{"compound": "SiMe3Cl adsorbed on bare Ge(100), with buckled dimers (p(2×2))", "system": "coverage 0.78 per nm², intact", "method": "r2SCAN+rVV10", "net Bader charge on the adsorbate [e]": 0.02, "vacuum level shift on adsorption [eV]": -0.70}
{"compound": "CF₂ on the α-cristobalite SiO₂(101) facet with 4.9 Si–CH₃ moieties per nm²", "system": "molecular adsorption, coverage 0.61 nm⁻²", "method": "r2SCAN+rVV10", "remark": "at best metastable, as a reacted form is lower in r2SCAN+rVV10", "net Bader charge on the adsorbate [e]": -0.01, "vacuum level shift on adsorption [eV]": -0.03}
{"compound": "Mo(CO)₆ adsorbed on a bare anatase TiO₂(101) slab", "system": "molecular adsorption, coverage 0.86 nm⁻²", "method": "r2SCAN+rVV10", "net Bader charge on the adsorbate [e]": 0.00, "vacuum level shift on adsorption [eV]": -0.61}
{"compound": "NEt3 adsorbed on Ru(0001), with a quarter layer of O in hcp hollows (2×2)", "system": "molecular adsorption, coverage 0.99 nm⁻²", "method": "r2SCAN+rVV10", "net Bader charge on the adsorbate [e]": 0.23, "work function change on adsorption [eV]": -1.08}